DFT results

Task: estimate the N12 result for As3 Y2 Zr1 (I4/mmm, tetragonal).
Answer: electronic density of states near the Fermi level (within about 0.2 eV) 0.284 states/eV per atom

Task: estimate the hybrid DFT (HSE06) result for Ge1 Sb1 Sc2 (R-3m, rhombohedral).
Answer: electronic density of states near the Fermi level (within about 0.2 eV) 0.447 states/eV per atom and average electron speed at the Fermi level 6.029 10⁵ m/s